First-principles data

At the HSE level, Cl on O's site next to a vacancy of Al in alpha-Al2O3 [R-3c] (charge +1, spin 1/2, about C1 symmetry, nucleus: Al with 6 O at 1.82 to 2.01 Å, 1.88 Å from the atom with the most spin) (remark: the ground state is unsure) shows a quadrupole coupling eQVzz/h of ²⁷Al of -2.71 MHz, a field-gradient asymmetry η of 0.82, a net spin on the atom (in its Voronoi cell) of -0.002 electrons, a net s spin on the atom (in its PAW sphere) of -0.002 electrons, a net p spin on the atom (in its PAW sphere) of -0.002 electrons and a net d spin on the atom (in its PAW sphere) of 0.001 electrons.

At the r2SCAN on HSE06 geometries level, a nitrogen-on-aluminum antisite defect in wurtzite AlN (charge +1, spin 1/2, about Cs symmetry, nucleus: Al with 4 N at 1.86 to 1.98 Å, 2.85 Å from the atom with the most spin, mean of 2 alike) shows a quadrupole coupling eQVzz/h of ²⁷Al of 7.57 MHz and a net spin on the atom (in its Voronoi cell) of 0.007 electrons.